Calculated properties

| Crystal | Case | Method | Remark | E_rem, lowest value among the sites found, any ligands sourced from the surface [eV] |
|---|---|---|---|---|
| m-WO3(001), initially bare, θ(HCl) = 3.7 nm⁻² | removal of one surface atom as WO2Cl2(g), surface area of 1.08 nm² per cell | HSE06//r2SCAN+rVV10 | not checked against measurements; an upper bound | 2.51 |